First-principles data

crystal & symmetry & system & theory & remark & result \\
\hline
Si(111), with one H on each top Si atom & - & etch step (*Si)SiBr3 + HF(g) + H2O(g) → *SiH + H2O(g) + SiBr3F(g) (HF breaking the last Si-Si back bond, with H2O as the proton's relay), 1.15 nm² cell & r2SCAN+rVV10 & not checked against measurements & initial-state coadsorption energy E_coads for both molecules (negative values indicate binding) -0.77 eV; ΔE_r from isolated reactants to desorbed products -0.97 eV; energy of reaction from the isolated reactants to the adsorbed products, without desorption -1.40 eV; combined desorption energy of the two gas-phase products 0.42 eV \\
B19 RhMo & Pmma & - & LAK & not checked against measurements; the lattice has imaginary phonons at 295 K in one or more functionals & product of bulk resistivity and electron mean free path for current along a, with constant mean free path 6.80 ×10⁻¹⁶ Ω m²; ρ₀λ product along b (constant mean free path approximation) 5.20 ×10⁻¹⁶ Ω m²; c-axis ρ₀λ figure of merit in the constant-mean-free-path approximation 7.17 ×10⁻¹⁶ Ω m²; product of bulk resistivity and electron mean free path, averaged over current directions, with constant mean free path 6.27 ×10⁻¹⁶ Ω m² \\